Relaxed structures from a DFT study of SiH2Cl2 adsorbed on Si-terminated Mo3Si(110) precovered with 3.7 N(CH3)2 per nm²

They can include metastable forms and reference structures, such as a clean host or a free molecule. Learned potentials proposed many of the starting structures, and made any amorphous part.

A slab (C10Cl2H32Mo48N5Si25), relaxed in rev-vdW-DF2 with the first 32 atoms held:
122
Lattice="11.9807 0 0 -3.9936 11.2955 0 0 0 25" pbc="T T F"
Si 5.99 0 6
Si 9.984 1.412 6
Si 1.997 2.824 6
Si 5.99 4.236 6
Si -1.997 5.648 6
Si 1.997 7.06 6
Si 5.99 8.472 6
Si -1.997 9.884 6
Mo 0.499 0.706 6.865
Mo 3.494 0.706 6.865
Mo -0.499 3.53 6.865
Mo 8.486 3.53 6.865
Mo 4.493 6.354 6.865
Mo 7.488 6.354 6.865
Mo 0.499 9.178 6.865
Mo 3.494 9.178 6.865
Mo 7.987 0.706 7.729
Mo 5.99 2.118 7.729
Mo 3.994 3.53 7.729
Mo 1.997 4.942 7.729
Mo 0 6.354 7.729
Mo -1.997 7.766 7.729
Mo 7.987 9.178 7.729
Mo 5.99 10.589 7.729
Mo 1.498 2.118 8.594
Mo 10.483 2.118 8.594
Mo 6.489 4.942 8.594
Mo 9.485 4.942 8.594
Mo 2.496 7.766 8.594
Mo 5.491 7.766 8.594
Mo -1.498 10.589 8.594
Mo 1.498 10.589 8.594
Si -0.002 0.01 9.436
Si 3.995 1.396 9.426
Si 7.991 2.83 9.433
Si 0.013 4.247 9.434
Si 4.017 5.646 9.433
Si 7.983 7.081 9.431
Si 3.981 9.874 9.449
Si -0.006 8.462 9.457
Mo 9.422 0.639 10.332
Mo 6.599 0.762 10.293
Mo 5.471 3.426 10.336
Mo 2.566 3.622 10.283
Mo 1.484 6.303 10.346
Mo -1.435 6.412 10.328
Mo 6.492 9.311 10.293
Mo -2.535 9.143 10.392
Mo 1.994 0.677 11.147
Mo 0.03 2.141 11.123
Mo 9.983 3.542 11.111
Mo 7.998 4.942 11.146
Mo 5.977 6.348 11.119
Mo -0.02 10.571 11.121
Mo 3.975 7.749 11.163
Mo 1.987 9.135 11.182
Mo 4.39 1.953 11.983
Mo 0.48 4.919 12.05
Mo 8.387 7.638 11.973
Mo 3.587 5.034 12.1
Mo -0.399 7.807 12.105
Mo 7.553 10.778 12.11
Mo 7.584 2.222 12.272
Mo 4.419 10.523 12.281
Si 5.998 0.068 12.583
Si 2.067 2.935 12.636
Si 6.043 8.552 12.623
Si 10.017 1.419 12.651
Si 6.016 4.191 12.715
Si -1.982 5.669 12.809
Si 2.001 7.003 12.945
Si -2.225 9.694 12.993
H 7.385 2.435 14.054
N 4.967 4.606 14.147
N -1.006 8.942 14.138
H 4.534 10.536 14.119
H 0.249 10.647 14.141
H 1.718 1.011 14.221
N -3.451 10.539 14.173
Si 7.924 0.793 14.326
H 5.647 6.604 14.334
H -0.071 4.455 14.44
H 4.46 2.564 14.503
N 9.905 5.075 14.457
H 3.028 9.163 14.537
N 2.299 7.208 14.685
H 10.757 3.154 14.805
H 8.007 5.846 14.831
H -2.44 7.532 14.81
H 7.58 8.74 14.806
C -0.058 9.839 14.812
C 1 0.472 14.852
C -1.024 4.23 14.963
C 5.288 5.782 14.968
H 0.148 1.138 15.066
C 4.596 3.509 15.055
H 0.828 9.281 15.128
H 1.591 5.293 15.194
C -1.542 8.04 15.174
C 7.77 9.757 15.173
H 8.19 4.133 15.299
C 8.708 5.114 15.258
C 2.987 8.344 15.263
H -0.794 7.274 15.428
H 6.803 10.244 15.373
H 4.388 6.111 15.495
H 3.647 3.743 15.566
H 4.03 8.109 15.559
H 6.057 5.534 15.72
C 1.859 6.243 15.675
H -0.523 10.295 15.706
H 1.495 0.217 15.808
Cl 6.372 0.44 15.752
Cl 9.374 1.216 15.839
H 5.387 3.346 15.809
H -0.862 4.401 16.045
H -1.79 8.608 16.087
H 8.331 9.7 16.122
H 2.469 8.707 16.169
H 8.939 5.414 16.3
H 0.985 6.606 16.252
H 2.657 6.035 16.413

A slab (C10Cl2H32Mo48N5Si25), relaxed in rev-vdW-DF2 with the first 32 atoms held:
122
Lattice="11.9807 0 0 -3.9936 11.2955 0 0 0 25" pbc="T T F"
Si 5.99 0 6
Si 9.984 1.412 6
Si 1.997 2.824 6
Si 5.99 4.236 6
Si -1.997 5.648 6
Si 1.997 7.06 6
Si 5.99 8.472 6
Si -1.997 9.884 6
Mo 0.499 0.706 6.865
Mo 3.494 0.706 6.865
Mo -0.499 3.53 6.865
Mo 8.486 3.53 6.865
Mo 4.493 6.354 6.865
Mo 7.488 6.354 6.865
Mo 0.499 9.178 6.865
Mo 3.494 9.178 6.865
Mo 7.987 0.706 7.729
Mo 5.99 2.118 7.729
Mo 3.994 3.53 7.729
Mo 1.997 4.942 7.729
Mo 0 6.354 7.729
Mo -1.997 7.766 7.729
Mo 7.987 9.178 7.729
Mo 5.99 10.589 7.729
Mo 1.498 2.118 8.594
Mo 10.483 2.118 8.594
Mo 6.489 4.942 8.594
Mo 9.485 4.942 8.594
Mo 2.496 7.766 8.594
Mo 5.491 7.766 8.594
Mo -1.498 10.589 8.594
Mo 1.498 10.589 8.594
Si -0.005 0.023 9.434
Si 4.009 1.399 9.449
Si 8.004 2.829 9.447
Si -0.007 4.231 9.431
Si 4.012 5.644 9.438
Si 7.971 7.066 9.448
Si -0.005 8.475 9.432
Si 3.981 9.874 9.433
Mo 9.394 0.641 10.311
Mo 6.579 0.764 10.314
Mo 5.494 3.438 10.345
Mo 2.546 3.592 10.313
Mo 1.453 6.295 10.311
Mo -1.47 6.412 10.321
Mo -2.558 9.13 10.327
Mo 6.502 9.291 10.305
Mo 2.001 0.716 11.145
Mo 0.032 2.127 11.129
Mo 6.003 6.347 11.143
Mo 3.986 7.756 11.148
Mo 1.998 9.155 11.14
Mo 9.981 3.553 11.163
Mo 7.99 4.94 11.174
Mo -0.039 10.573 11.153
Mo 4.45 2.069 12.042
Mo 0.456 4.893 11.996
Mo 3.549 4.989 11.999
Mo 8.456 7.73 12.038
Mo -0.466 7.809 12
Mo 7.547 10.66 12.05
Mo 7.589 2.187 12.252
Mo 4.381 10.481 12.26
Si 5.957 0.051 12.616
Si 10.017 1.338 12.608
Si 6.042 8.542 12.67
Si 2.048 2.888 12.821
Si 1.961 6.967 12.837
Si 5.988 4.223 12.863
Si -1.949 5.688 12.855
Si -2.015 9.822 12.855
H 7.531 2.252 14.094
H 4.455 10.313 14.068
Si 7.989 0.645 14.322
H 7.011 6.451 14.372
H 0.663 0.968 14.484
N 1.679 2.808 14.535
H 9.688 3.34 14.456
N 2.164 7.339 14.536
H -0.137 11.205 14.495
N 5.875 4.688 14.564
N 10.016 5.4 14.589
H 0.328 8.357 14.628
N -1.933 10.116 14.592
H 4.045 6.433 14.696
H -0.329 2.337 15.026
H 2.76 4.55 14.99
H -1.521 7.4 15.042
H 8.353 8.94 15.039
C 0.68 1.9 15.065
H 4.836 2.933 15.105
C 9.744 4.127 15.215
C 6.579 5.811 15.154
C 3.435 7.193 15.207
H 4.012 8.144 15.216
C 1.283 8.29 15.176
H 1.724 9.3 15.199
C -0.888 10.894 15.232
C 1.999 3.9 15.439
C -2.929 9.63 15.536
C 5.439 3.73 15.567
C -1.694 6.446 15.555
H 2.708 0.508 15.716
H 1.113 4.527 15.66
Cl 6.456 0.335 15.769
Cl 9.528 0.86 15.781
H 8.79 4.127 15.777
H 7.396 5.467 15.813
H 5.901 6.426 15.776
H 10.54 3.871 15.938
H -0.386 10.295 16.014
H -3.521 10.459 15.966
H 0.9 1.661 16.121
H 6.3 3.255 16.076
H -0.8 6.201 16.161
H 1.065 7.985 16.218
H 4.828 4.234 16.338
H 9.435 6.573 16.251
H 3.285 6.881 16.259
H 2.386 3.502 16.395
H -2.44 9.101 16.375

A slab (C10Cl2H32Mo48N5Si25), relaxed in rev-vdW-DF2 with the first 32 atoms held:
122
Lattice="11.9807 0 0 -3.9936 11.2955 0 0 0 25" pbc="T T F"
Si 5.99 0 6
Si 9.984 1.412 6
Si 1.997 2.824 6
Si 5.99 4.236 6
Si -1.997 5.648 6
Si 1.997 7.06 6
Si 5.99 8.472 6
Si -1.997 9.884 6
Mo 0.499 0.706 6.865
Mo 3.494 0.706 6.865
Mo -0.499 3.53 6.865
Mo 8.486 3.53 6.865
Mo 4.493 6.354 6.865
Mo 7.488 6.354 6.865
Mo 0.499 9.178 6.865
Mo 3.494 9.178 6.865
Mo 7.987 0.706 7.729
Mo 5.99 2.118 7.729
Mo 3.994 3.53 7.729
Mo 1.997 4.942 7.729
Mo 0 6.354 7.729
Mo -1.997 7.766 7.729
Mo 7.987 9.178 7.729
Mo 5.99 10.589 7.729
Mo 1.498 2.118 8.594
Mo 10.483 2.118 8.594
Mo 6.489 4.942 8.594
Mo 9.485 4.942 8.594
Mo 2.496 7.766 8.594
Mo 5.491 7.766 8.594
Mo -1.498 10.589 8.594
Mo 1.498 10.589 8.594
Si 11.976 0.01 9.447
Si 3.994 1.404 9.421
Si 7.995 2.828 9.439
Si 0.013 4.237 9.44
Si 4.011 5.646 9.441
Si 7.964 7.071 9.418
Si 3.983 9.868 9.45
Si -0.011 8.463 9.45
Mo 9.435 0.629 10.332
Mo 6.596 0.763 10.289
Mo 5.467 3.432 10.332
Mo 2.555 3.607 10.294
Mo 1.477 6.299 10.348
Mo -1.437 6.407 10.317
Mo -2.59 9.127 10.337
Mo 6.493 9.336 10.326
Mo 9.98 3.543 11.115
Mo 8 4.945 11.146
Mo 5.978 6.355 11.121
Mo -0.004 10.571 11.093
Mo 1.979 0.687 11.168
Mo 0.009 2.115 11.155
Mo 3.973 7.749 11.171
Mo 1.992 9.133 11.171
Mo 4.388 1.96 11.979
Mo 8.362 7.599 11.955
Mo 0.474 4.9 12.053
Mo 3.58 5.039 12.098
Mo -0.429 7.802 12.082
Mo 7.566 2.228 12.268
Mo 4.412 10.523 12.288
Mo 7.611 10.742 12.377
Si 5.981 0.07 12.58
Si 9.99 1.421 12.644
Si 6.054 8.553 12.642
Si 2.058 2.921 12.663
Si 6.005 4.206 12.716
Si -1.96 9.817 12.701
Si -1.972 5.688 12.818
Si 1.981 7 12.936
H 7.321 2.486 14.032
N 4.944 4.623 14.143
N -1.188 9.028 14.135
H 4.497 10.592 14.134
H 0.573 10.19 14.223
Si 7.865 0.835 14.326
H 5.573 6.637 14.33
H 1.347 0.873 14.377
N 7.827 10.682 14.409
H 4.46 2.576 14.507
H -0.093 4.495 14.486
N 9.904 5.181 14.496
H 2.986 9.183 14.49
H 9.06 7.902 14.59
N 2.247 7.237 14.672
H 7.98 5.92 14.815
H 10.692 3.236 14.858
C -0.154 9.733 14.898
C -1.051 4.304 15.011
C 5.227 5.81 14.963
H 7.096 8.801 15.011
C 0.584 0.461 15.055
C 4.579 3.526 15.054
C -2.029 8.304 15.094
H 1.589 5.313 15.213
C 2.903 8.392 15.243
H 8.178 4.206 15.275
C 8.679 5.196 15.258
H -0.078 1.293 15.358
C 7.123 9.849 15.363
H 4.31 6.119 15.475
H -1.466 7.458 15.519
H 0.366 9.015 15.546
H 6.073 10.165 15.49
H -0.593 10.525 15.533
H 3.622 3.751 15.554
H 3.927 8.162 15.604
Cl 6.299 0.449 15.731
H 5.994 5.584 15.725
C 1.755 6.301 15.664
H 5.365 3.38 15.816
Cl 9.251 1.352 15.863
H -2.347 8.976 15.909
H 1.086 0.083 15.966
H -0.885 4.477 16.091
H 0.803 6.637 16.126
H 2.34 8.794 16.103
H 8.873 5.491 16.308
H 7.603 9.889 16.356
H 2.486 6.18 16.485

A slab (C10Cl2H32Mo48N5Si25), relaxed in rev-vdW-DF2 with the first 32 atoms held:
122
Lattice="11.9807 0 0 -3.9936 11.2955 0 0 0 25" pbc="T T F"
Si 5.99 0 6
Si 9.984 1.412 6
Si 1.997 2.824 6
Si 5.99 4.236 6
Si -1.997 5.648 6
Si 1.997 7.06 6
Si 5.99 8.472 6
Si -1.997 9.884 6
Mo 0.499 0.706 6.865
Mo 3.494 0.706 6.865
Mo -0.499 3.53 6.865
Mo 8.486 3.53 6.865
Mo 4.493 6.354 6.865
Mo 7.488 6.354 6.865
Mo 0.499 9.178 6.865
Mo 3.494 9.178 6.865
Mo 7.987 0.706 7.729
Mo 5.99 2.118 7.729
Mo 3.994 3.53 7.729
Mo 1.997 4.942 7.729
Mo 0 6.354 7.729
Mo -1.997 7.766 7.729
Mo 7.987 9.178 7.729
Mo 5.99 10.59 7.729
Mo 1.498 2.118 8.594
Mo 10.483 2.118 8.594
Mo 6.49 4.942 8.594
Mo 9.485 4.942 8.594
Mo 2.496 7.766 8.594
Mo 5.491 7.766 8.594
Mo -1.498 10.59 8.594
Mo 1.498 10.59 8.594
Si 7.993 2.829 9.423
Si -0.004 4.233 9.442
Si 3.987 5.66 9.436
Si 7.991 7.061 9.427
Si 3.983 9.872 9.438
Si 3.979 1.408 9.458
Si 0.002 8.482 9.45
Si -3.982 11.288 9.457
Mo 9.429 0.621 10.289
Mo 6.547 0.764 10.317
Mo 5.446 3.461 10.317
Mo 2.529 3.608 10.337
Mo 1.413 6.286 10.314
Mo -1.408 6.428 10.316
Mo -2.534 9.103 10.345
Mo 6.514 9.249 10.341
Mo -0.002 2.106 11.128
Mo 9.992 3.533 11.139
Mo 7.982 4.957 11.122
Mo 5.99 6.357 11.134
Mo 1.986 9.179 11.133
Mo 1.993 0.705 11.216
Mo 4.003 7.776 11.163
Mo 0.001 10.597 11.165
Mo 7.558 2.233 11.985
Mo 3.598 5.036 12.011
Mo 8.381 7.649 12.002
Mo 4.463 2.08 12.059
Mo 4.416 10.49 12.106
Mo 7.493 10.612 12.099
Mo 0.42 4.809 12.156
Mo -0.417 7.896 12.169
Si 9.922 1.323 12.643
Si 6.018 0.078 12.738
Si -1.932 5.723 12.655
Si 1.937 6.974 12.663
Si 2.058 2.871 12.762
Si 6.009 4.203 12.812
Si -2.092 9.831 12.767
Si 5.979 8.506 12.873
N 1.175 3.751 14.148
N 3.168 10.863 14.118
H -0.474 2.429 14.25
N -1.241 8.96 14.164
H 2.591 8.83 14.292
H 0.382 10.3 14.331
H 8.307 5.059 14.407
H 4.846 6.319 14.385
N 6.482 4.026 14.522
H 7.597 1.608 14.554
H 2.879 4.937 14.605
H 9.039 7.743 14.575
N 5.988 8.063 14.598
C 0.139 3.046 14.916
C 3.004 9.638 14.91
H 4.8 2.838 14.967
C -0.27 9.703 14.979
C 7.571 0.626 15.052
C 2.002 4.501 15.108
C -2.071 8.175 15.094
H 7.217 9.685 15.114
C 7.669 4.57 15.155
C 5.188 7.003 15.174
H 3.986 9.329 15.285
H 8.581 0.413 15.438
H -0.513 3.776 15.427
C 5.57 3.434 15.485
H 1.416 5.327 15.546
H -1.479 7.343 15.513
H 8.258 3.766 15.642
C 6.592 8.916 15.598
H 0.338 8.991 15.558
H 0.611 2.396 15.677
H 4.292 7.388 15.704
H -0.787 10.383 15.683
H 2.341 9.816 15.776
H 6.862 0.675 15.899
H 2.351 3.833 15.917
H 7.42 5.311 15.939
H 5.775 6.43 15.913
H -2.43 8.816 15.917
H 10.617 0.833 16.091
H 5.058 4.206 16.094
H 6.115 2.774 16.182
H 5.827 9.43 16.22
H 7.226 8.33 16.29
Si 10.877 0.729 17.544
Cl 0.83 0.066 17.802
H 5.974 11.089 18.248
Cl 10.649 2.593 18.387

A slab (C10Cl2H32Mo48N5Si25), relaxed in rev-vdW-DF2 with the first 32 atoms held:
122
Lattice="11.9807 0 0 -3.9936 11.2955 0 0 0 27.5" pbc="T T F"
Si 5.99 0 6
Si 9.984 1.412 6
Si 1.997 2.824 6
Si 5.99 4.236 6
Si -1.997 5.648 6
Si 1.997 7.06 6
Si 5.99 8.472 6
Si -1.997 9.884 6
Mo 0.499 0.706 6.865
Mo 3.494 0.706 6.865
Mo -0.499 3.53 6.865
Mo 8.486 3.53 6.865
Mo 4.493 6.354 6.865
Mo 7.488 6.354 6.865
Mo 0.499 9.178 6.865
Mo 3.494 9.178 6.865
Mo 7.987 0.706 7.729
Mo 5.99 2.118 7.729
Mo 3.994 3.53 7.729
Mo 1.997 4.942 7.729
Mo 0 6.354 7.729
Mo -1.997 7.766 7.729
Mo 7.987 9.178 7.729
Mo 5.99 10.589 7.729
Mo 1.498 2.118 8.594
Mo 10.483 2.118 8.594
Mo 6.489 4.942 8.594
Mo 9.485 4.942 8.594
Mo 2.496 7.766 8.594
Mo 5.491 7.766 8.594
Mo -1.498 10.589 8.594
Mo 1.498 10.589 8.594
Si 3.98 1.398 9.446
Si 7.995 2.828 9.435
Si -0.004 4.231 9.442
Si 3.999 5.647 9.423
Si 8.001 7.074 9.432
Si 0.001 8.489 9.438
Si 3.985 9.881 9.427
Si 7.982 11.284 9.471
Mo 9.426 0.643 10.317
Mo 6.552 0.793 10.293
Mo 5.452 3.444 10.325
Mo 2.529 3.618 10.332
Mo 1.425 6.297 10.313
Mo -1.395 6.429 10.289
Mo 6.524 9.255 10.336
Mo -2.52 9.144 10.406
Mo -0.002 2.101 11.147
Mo 9.988 3.525 11.145
Mo 7.991 4.937 11.11
Mo 5.988 6.35 11.133
Mo 3.999 7.767 11.111
Mo 1.994 9.193 11.135
Mo 1.988 0.699 11.175
Mo -0.033 10.584 11.174
Mo 4.391 2.047 12.026
Mo 3.603 5.048 12.016
Mo 8.39 7.645 11.98
Mo 7.563 2.242 12.139
Mo 0.438 4.854 12.13
Mo -0.337 7.888 12.13
Mo 4.433 10.505 12.061
Mo 7.507 10.672 12.152
Si 6.056 0.102 12.633
Si -1.934 5.738 12.618
Si 9.917 1.324 12.707
Si 1.994 2.895 12.744
Si 5.977 4.201 12.742
Si 2 7.008 12.675
Si 5.984 8.478 12.816
Si -2.069 9.65 13.004
N 1.172 3.87 14.145
H 1.636 1.083 14.243
N 6.831 3.311 14.154
N -0.859 8.741 14.197
H 0.431 10.426 14.249
N -3.245 10.46 14.194
H -0.656 2.808 14.31
H 8.575 4.507 14.264
N 5.5 8.098 14.473
H 5.057 2.222 14.598
H 3.023 4.836 14.56
H 4.151 9.714 14.61
H 6.863 6.529 14.707
H -2.171 7.184 14.825
H 7.97 8.576 14.795
C 1.163 0.366 14.923
C 0.003 3.432 14.927
C 7.934 3.907 14.923
H 3.414 8.118 14.914
C 0.155 9.568 14.874
C 5.963 2.595 15.103
C 2.089 4.551 15.071
H 5.185 6.097 15.129
C 4.341 8.72 15.064
H 1.068 8.977 15.075
C 5.941 6.916 15.167
C -1.296 7.739 15.187
C 8.115 9.582 15.203
H -0.564 4.321 15.255
H 0.278 0.828 15.386
H 8.546 3.104 15.369
H -0.479 7.015 15.359
H 6.496 1.727 15.526
H 1.627 5.473 15.467
H 7.129 9.983 15.49
H 1.884 0.114 15.725
H 7.548 4.548 15.739
H 0.316 2.87 15.825
H -0.238 9.944 15.837
H 5.655 3.27 15.924
H 2.345 3.881 15.915
H -1.541 8.221 16.15
H -3.231 9.524 16.105
H 6.143 7.137 16.235
H 4.485 8.865 16.151
Cl 2.351 10.805 17.77
H 8.814 1.001 17.889
Si 8.066 0.057 18.755
Cl 5.251 9.698 19.079
H 7.697 0.635 20.068

A slab (C10H30Mo48N5Si24), relaxed in rev-vdW-DF2 with the first 32 atoms held:
117
Lattice="11.9807 0 0 -3.9936 11.2955 0 0 0 25" pbc="T T F"
Si 5.99 0 6
Si 9.984 1.412 6
Si 1.997 2.824 6
Si 5.99 4.236 6
Si -1.997 5.648 6
Si 1.997 7.06 6
Si 5.99 8.472 6
Si -1.997 9.884 6
Mo 0.499 0.706 6.865
Mo 3.494 0.706 6.865
Mo -0.499 3.53 6.865
Mo 8.486 3.53 6.865
Mo 4.493 6.354 6.865
Mo 7.488 6.354 6.865
Mo 0.499 9.178 6.865
Mo 3.494 9.178 6.865
Mo 7.987 0.706 7.729
Mo 5.99 2.118 7.729
Mo 3.994 3.53 7.729
Mo 1.997 4.942 7.729
Mo 0 6.354 7.729
Mo -1.997 7.766 7.729
Mo 7.987 9.178 7.729
Mo 5.99 10.589 7.729
Mo 1.498 2.118 8.594
Mo 10.483 2.118 8.594
Mo 6.489 4.942 8.594
Mo 9.485 4.942 8.594
Mo 2.496 7.766 8.594
Mo 5.491 7.766 8.594
Mo -1.498 10.589 8.594
Mo 1.498 10.589 8.594
Si 0.006 0.016 9.434
Si 8.001 2.836 9.437
Si -0.008 4.226 9.439
Si 4.003 5.65 9.442
Si 7.979 7.061 9.45
Si -0.001 8.482 9.442
Si 3.981 9.867 9.434
Si 3.998 1.404 9.451
Mo 9.418 0.617 10.311
Mo 6.555 0.786 10.309
Mo 5.458 3.464 10.337
Mo 2.534 3.586 10.322
Mo 1.454 6.296 10.315
Mo -1.463 6.409 10.321
Mo -2.547 9.129 10.336
Mo 6.539 9.266 10.308
Mo 0.005 2.107 11.138
Mo 9.974 3.535 11.149
Mo 3.986 7.77 11.148
Mo 2.004 9.175 11.147
Mo 1.997 0.711 11.157
Mo 7.987 4.939 11.162
Mo 5.999 6.349 11.152
Mo -0.009 10.595 11.158
Mo 0.459 4.887 12.005
Mo 3.517 4.991 12.011
Mo 8.471 7.721 12.046
Mo -0.464 7.811 12.006
Mo 4.457 2.089 12.053
Mo 7.526 2.183 12.082
Mo 4.448 10.522 12.11
Mo 7.537 10.637 12.073
Si 6.041 0.07 12.674
Si 9.945 1.343 12.657
Si 6.041 8.527 12.678
Si 2.018 2.857 12.836
Si 5.961 4.232 12.843
Si -1.956 5.664 12.839
Si 1.94 6.991 12.849
Si -1.982 9.849 12.854
H 7.454 6.139 14.442
H 0.714 0.803 14.455
N 1.604 2.704 14.545
H 9.345 3.361 14.478
N 2.231 7.401 14.543
H -0.071 11.285 14.466
N 6.104 4.529 14.578
N -1.833 5.304 14.566
N -1.769 10.055 14.6
H 3.97 6.235 14.669
H 0.586 8.696 14.671
H -0.408 2.098 14.916
C 0.633 1.74 15.024
H -1.052 7.209 14.98
H 4.22 7.96 15.044
H 4.965 2.83 15.077
H 2.61 4.473 15.061
C 6.726 5.71 15.147
H 8.638 8.735 15.075
H 2.147 9.467 15.051
C 9.691 4.095 15.22
C 3.507 7.11 15.152
C 1.56 8.525 15.153
C -0.79 10.93 15.217
H 5.988 6.497 15.393
C 1.889 3.767 15.494
C -1.355 6.296 15.51
C 5.503 3.654 15.57
C -2.687 9.472 15.565
H 2.737 0.52 15.682
H 10.504 3.643 15.817
H 0.981 4.341 15.759
H 8.858 4.301 15.916
H -3.332 10.242 16.034
H -0.238 10.391 16.011
H 0.807 1.524 16.094
H 7.251 5.454 16.083
H -0.482 5.921 16.079
H 6.276 3.217 16.232
H 4.786 4.204 16.208
H -2.145 6.559 16.24
H 3.388 6.901 16.233
H 1.395 8.342 16.232
H 2.314 3.349 16.427
H -2.129 8.969 16.375
